## the aqueous oxidation of the Ge-Ge bond of GeH(SiH3)2-GeH3 (a cluster model of SiGe) by peracetic acid, 3 further explicit waters, etchant at 1 mol/L, one-step oxidation
ωB97M-V/SMD//B3LYP-D4 results
remark: this method missed its lab check; probably too high, as this functional overestimates saddles with a long O-O bond
Gibbs energy of the transition state relative to the separated reactants (2 Ge-O bonds form, Ge-Ge breaks, O-O breaks and H transfer, 25 °C): 151.3 kJ/mol

## amorphous HfO2 with 6.7 F per nm², C atom (bonded to 2 O and C) of intact adsorbed acetic acid, coverage 0.84 per nm²
PBEsol ΔSCF on r2SCAN+rVV10 geometries results
remark: not checked against measurements; one small patch, and a learned potential made the glass; the surface is metastable, as it has a lower form; at best metastable, as a reacted form is lower; a bond of the surface opens; less sure, as electrons probably drifted into a level that the hole pulls down
core-level C 1s binding-energy shift (relative to C bonded to 2 O and C in gaseous AcOH): -0.11 eV

## clean β-Si<sub>3</sub>N<sub>4</sub>(0001) surface, C atom (bonded to H and C, and to Si of the surface) of intact adsorbed dicobalt hexacarbonyl tert-butylacetylene, adsorption density 0.67 nm⁻²
HSE06 ΔSCF on r2SCAN+rVV10 geometries results
remark: not checked against measurements; the surface is metastable, as it has a lower form; partly dissociated, with a bond stretched by over 18%; at best metastable, as a reacted form is lower; a bond of the surface opens
core-level C 1s binding-energy shift (relative to C bonded to H, C and 2 Co in gaseous CCTBA): -2.24 eV

## amorphous 5:1:3 indium-gallium-zinc oxide, O atom (bonded to 4 In; 3.76 Å from the defect) at an O vacancy (charge +2; the missing O was bonded to 1 In and 3 Zn; nearest metals Zn at 2.2 Å, In at 2.2 Å, Zn at 2.3 Å, Zn at 2.3 Å and In at 2.8 Å)
HSE06 on r2SCAN geometries results
remark: such values missed their lab check; a learned potential made the glass
quadrupole coupling C_Q of ¹⁷O: 2.41 MHz